Simulation summary

According to HSE06, ScAuAg (110) in I4mm, tetragonal (9.9 Å thick film) has a theoretical band gap E$_g$ of 0.00 eV.